[r²SCAN+rVV10] Si(nPr)Cl3 adsorbed on bare Ru(0001), associative (non-dissociative) adsorption at 0.99 nm⁻² (remark: at best metastable, as a reacted form is lower in r2SCAN+rVV10): length of the shortest adsorbate-to-surface Cl-Ru bond = 2.60 Å, maximum adsorption-induced Si–Cl bond length change = 0.031 Å, maximum adsorption-induced C–H bond length change = 0.011 Å